Calculated properties

crystal  case  theory  remark  result
α-cristobalite SiO₂(101) surface with 4.9 single silanols/nm²  etch step (*O)3Si(OCH3) + H2O(g) → (*O)3Si(OH) + CH3OH(g) (H2O replacing OCH3), supercell cross-section 1.63 nm²  r²SCAN+rVV10  -  E_HOMO − E_vac of the slab (after the step, any gaseous product desorbed) -8.03 eV; lowest unoccupied orbital energy ε_LUMO of the slab relative to E_vac (post-step, any volatile product removed) -1.50 eV; shift in the out-of-plane dipole per cell relative to the pre-step surface (positive toward vacuum, after reaction and loss of any volatile product) -0.01 e Å
aminated monoclinic HfO2(001), with 3.8 bridging NH2 and 3.8 bridging OH per nm², after replacing 1.9 NH2 per nm² by Br  1.05 nm² cell  r²SCAN+rVV10  a rebuilt layer, which a real surface needn't reach; the starting surface has a lower form  E_VBM − E_vac of the slab -6.37 eV; lowest empty electronic level of the slab, measured from vacuum -2.17 eV